Calculated properties

Co2(PO4)Cl (I41/amd) by r²SCAN+U+rVV10 → net spin moment 0.00 μ_B/atom
KNiCrF6 (F-43m) by r²SCAN+U+rVV10 → net spin moment 0.56 μ_B/atom
CaFe2O4 (Pna21) by r²SCAN+U → net spin moment 0.00 μ_B/atom
SrCu2ThTe4 (C2/m) by HSEsol → net spin moment 0.00 μ_B/atom
RbCuZrS3 (Cmcm) by r2SCAN → net spin moment 0.00 μ_B/atom
Cs2AlH3 (P63mc) by HSEsol → net spin moment 0.00 μ_B/atom
Ca2FeRhO6 (P21/c) by r²SCAN+U (remark: the magnetic order is undecided) → net spin moment 0.00 μ_B/atom
KBi2O4 (R32) by r²SCAN+rVV10 → net spin moment 0.00 μ_B/atom